Within DFT (PBEsol), arsenic substituting for titanium (AsTi) in cubic SrTiO3 (space group No. 221) (1 of 8 replaced) (remark: doubtful) is found to have a net spin magnetization integrated over the cell of 0.258 μ_B and a highest spin moment of any atom of 0.045 μ_B.

A neutral oxygen vacancy (VO) (site 2 of 6) in In2CrMnO6 (space group No. 1) (periodic cell with 30 atoms) was studied in MGGAC, where its net spin magnetization integrated over the cell equals 21.02 μ_B and its highest spin moment of any atom equals 4.304 μ_B.

Gallium substituting for tantalum (GaTa) in B-Ta2O5 (space group No. 15) (x_Ga = 12.5%) was studied in PBEsol+SOC, where its net spin magnetization integrated over the cell equals 2 μ_B, its highest spin moment of any atom equals 0.636 μ_B and its maximum magnitude of the site-projected orbital moment equals 0.011 μ_B.

Within PBEsol+SOC, Be substituting for Te in TeO3 (space group R-3c) (1 in 8) is found to have a net spin magnetization integrated over the cell of 4 μ_B, a highest spin moment of any atom of 0.501 μ_B and a maximum magnitude of the site-projected orbital moment of 0.002 μ_B.